Calculated properties

KLaSTe (space group R3m) was studied in DFT (PBE), where its lattice constant a equals 4.484 Å, its lattice constant c equals 23.56 Å, its density equals 4.101 g/cm³ and its mean distance to the nearest neighbour equals 3.123 Å.
Within DFT (PBEsol), IrCoSi2 (space group P21) (+1% uniaxial strain along [100]) is found to have a lattice constant a of 4.607 Å, a lattice constant b of 4.581 Å, a lattice constant c of 4.558 Å, a density of 10.61 g/cm³, a mean distance to the nearest neighbour of 2.361 Å and a shortest distance from Co to its first shell of neighbours of 2.326 Å.
Cs₆OBr₄ (space group R3̄c) was studied in DFT (PBEsol), where its lattice constant a equals 13.57 Å, its lattice constant c equals 17.22 Å, its density equals 4.111 g/cm³, its mean distance to the nearest neighbour equals 3.126 Å, its shortest distance from Cs to its first shell of neighbours equals 2.851 Å and its longest distance from Cs to its first shell of neighbours equals 2.851 Å.
Hf₃TiO₈ (space group I4̄2m) was studied in DFT (PBEsol), where its lattice constant a equals 4.999 Å, its lattice constant c equals 10.32 Å, its density equals 9.156 g/cm³, its mean distance to the nearest neighbour equals 1.974 Å, its shortest distance from O to its first shell of neighbours equals 1.853 Å and its longest distance from O to its first shell of neighbours equals 2.180 Å.